Simulation summary

r2SCAN+rVV10 run on a free-standing (100) film of 16 cation layers cut from tetragonal (P42/nmc) HfO2, indexed on a 3.6 × 3.6 × 5.2 Å cell, bare (remark: not checked against measurements; the k-mesh can miss a band edge) finished: ionisation energy (mean of both faces) = 5.87 eV, electron affinity (mean of both faces) = 1.65 eV, theoretical band gap (counting any surface states) = 4.22 eV
r2SCAN+rVV10 run on slab model of the monoclinic Hf₀.₅Zr₀.₅O₂ (010) surface (P21/c, free-standing, 6 cation layers), alternating Hf and Zr planes, 2×1 supercell, clean surfaces (remark: the same calculation in HSE06 missed its lab check; the k-mesh can miss a band edge) finished: ionisation energy (from the bulk band edge, mean of both faces) = 8.17 eV